First-principles data

crystal & system & method & remark & ⁶⁷Zn quadrupole coupling C_Q (eQV_zz/h) [MHz] \\
\hline
a-InGaZnO4 model prepared by cooling at 270 K/ps & Zn atom (bonded to 4 O; 3.80 Å from the defect) at interstitial H (charge -1; as H on metal; nearest metals In at 1.8 Å, Zn at 2.1 Å, In at 2.8 Å, Ga at 3.1 Å and Zn at 3.3 Å) & HSE06 on r2SCAN geometries & such values missed their lab check; a learned potential made the glass; usually not the lowest form at this charge; includes a lasting rearrangement of the glass & -28.3 \\